First-principles data

HI* → H* + I* on CO-precovered Rh(111) (9.9 CO/nm²), supercell area of 1.01 nm² / harmonic transition-state theory on RPBE//rev-vdW-DF2 (remark: the layer rearranges into a higher form than its reference, and a lower one may exist; the reactant is unbound in this method, so this means little) / log10(k$_1$/s⁻¹), forward step, T = 200 °C 8.2 / log10(k$_1$/s⁻¹), forward step, T = 300 °C 9.0 / log10(k$_1$/s⁻¹), forward step, T = 400 °C 9.5
the reaction AlH2(acac)* → AlH(acac)* + H* on Al-terminated NiAl(100), acac: acetylacetonate / harmonic transition-state theory on r2SCAN+rVV10//rev-vdW-DF2 (remark: the same calculation in rev-vdW-DF2 missed its lab check on barriers; a bond is so stretched that an adsorbate may be little more than its pieces) / log10(k$_1$/s⁻¹), forward step, T = 200 °C 9.4 / log10(k$_1$/s⁻¹), forward step, T = 300 °C 10.1 / log10(k$_1$/s⁻¹), forward step, T = 400 °C 10.5
reaction Ru(C2H5)Cp(CO)2* → RuCp(CO)2* + C2H5* on Ru(0001) precovered with 10.1 O per nm², supercell area of 1.59 nm² / harmonic transition-state theory on r2SCAN+rVV10//rev-vdW-DF2 (remark: the same calculation in rev-vdW-DF2 missed its lab check on clean surfaces' barriers; may be too fast, as any rise to the separated fragments isn't counted) / log10(k$_1$/s⁻¹), forward step, T = 200 °C 1.6 / log10(k$_1$/s⁻¹), forward step, T = 300 °C 3.8 / log10(k$_1$/s⁻¹), forward step, T = 400 °C 5.4